DFT results

Calculations on Mg2Ge2As3P in C2 with r2SCANh yield a volume of 23.8 Å³ per atom.
Calculations on CaZr2Ir2 in P4/mbm with r2SCAN yield a volume of 20.2 Å³ per atom.